First-principles data

Task: estimate the TM result for scheelite-type yttrium orthovanadate.
Answer: formation energy -3.09 eV/atom

Q: What does GGA-PBEsol give for Na2B2ZrO6 (space group No. 166)?
A: The formation energy is -2.64 eV/atom.

Q: What does HSE give for BaFe2PAs (space group No. 107)?
A: The formation energy is -0.20 eV/atom.

Q: What does rev-vdW-DF2 give for Sc2TaNbGe2 (space group P-4m2)?
A: The formation energy is -0.60 eV/atom.

Task: estimate the r2SCAN+rVV10 result for LiFeO6Cl (space group No. 149).
Answer: formation energy -0.55 eV/atom

Q: What does SevenNet-l3i5 (machine-learned potential) give for Ti3Ag5 (space group No. 38)?
A: The formation energy is 0.07 eV/atom.

Q: What does LDA give for Y3Zn2In (space group P4/mmm)?
A: The formation energy is -0.47 eV/atom.

Task: estimate the SevenNet-0 (machine-learned potential) result for La3NOSeS (space group No. 8).
Answer: formation energy -2.37 eV/atom

Q: What does LAK give for CoCuSn4 (space group P4/mmm)?
A: The formation energy is 0.22 eV/atom.

Task: estimate the optB86b-vdW result for V2CGe (space group No. 166).
Answer: formation energy -0.47 eV/atom

Task: estimate the BLYP result for Y3Au2Si (space group No. 123).
Answer: formation energy -0.79 eV/atom

Task: estimate the LDA result for Ca2Zn3La (space group P4/mmm).
Answer: formation energy -0.24 eV/atom

Q: What does LDA give for ordered GeS0.5Te0.5Se (space group No. 8) (remark: doubtful: it includes the strain energy of another functional's geometry)?
A: The formation energy is -0.11 eV/atom.

Q: What does GGA-PBEsol give for BaPtSe (space group No. 194)?
A: The formation energy is -1.16 eV/atom.

Q: What does LAK give for TiSiC2 (space group No. 186) (remark: doubtful: it includes the strain energy of another functional's geometry)?
A: The formation energy is -0.19 eV/atom.

Task: estimate the r²SCAN result for LaEr2NC2 (space group P-3m1).
Answer: formation energy -0.57 eV/atom